Calculated properties

- bare (111) face of CoSi2 whose outermost trilayer is Si–Co–Si, etch step HBr(g) → Br (on 1 Co and 1 Si) + H (on 1 Co and 1 Si) (HBr breaking its H-Br bond), 1.10 nm² cell: r2SCAN+rVV10 (remark: not checked against measurements) intrinsic activation energy (relative to the adsorbed reactant) 0.09 eV, energy of the TS referenced to the separated reactants -0.15 eV, reverse barrier 1.81 eV